At the r2SCAN meta-GGA level, V₄OsSi₃ (vanadium osmium silicide) [P4̄m2] shows a calculated band gap of 0.00 eV. According to HSE06 hybrid DFT, B2 La1 N3 [Cmc2₁] has a calculated band gap of 2.70 eV. In the lab, LiGaSe2 (Pna21) shows a band gap of 3.34 eV (single crystal, 298 K). According to HSE06 hybrid DFT, beta-NaFeO2-type LiGaSe₂ has a calculated band gap of 3.21 eV. According to HSE06 hybrid DFT, Ca1 H1 N1 [R3m] has a calculated band gap of 3.08 eV.